Calculated properties

PBEsol predicts that a freestanding (10-10) thin film (t = 2.98 nm) of Co [P6_3/mmc] (28-atomic-layer slab, both surfaces Co-terminated and cut 0.71 Å above the next layer, T = 300 K, transport along [1-210], projected onto atomic spheres) (remark: a lower magnetic state may have been missed) has a share of the ballistic conductance carried by surface states (over 75% of their weight within 5 Å of the surface) of 7 %.
r2SCAN gives a freestanding (111) thin film (t = 3.07 nm) of ScAl3 [Pm-3m] (13 atomic layers thick, top surface covered by an ordered oxygen overlayer at 3.5 atoms nm⁻², T = 300 K, current ∥ [10-1], from atomic-sphere projections) a share of the ballistic conductance carried by surface states (over 75% of their weight within 5 Å of the surface) of 5 %.